Computed values

Ti₂Rh in I4/mmm, -3% uniaxial strain along [001], other dimensions held; r2SCAN meta-GGA; lowest Γ-point phonon frequency excluding acoustic modes (imaginary reported as negative) 184.5 cm^-1